DFT results

crystal & space group & functional & saturation magnetic polarisation Js [T] & DOS spin polarization at EF [%] \\
\hline
W6MoCr & Cmmm & r²SCAN & 0.024 & -2 \\
Y₈Ge₅Bi & I4̄, no. 82 & r²SCAN & 0.026 & 46 \\
KHg2ZnF8 & P-1 & r²SCAN & 0.063 & -82 \\
V-Mo-Cr compound VMo₅Cr₄ & P4/mmm, no. 123 & r²SCAN & 0.086 & 4 \\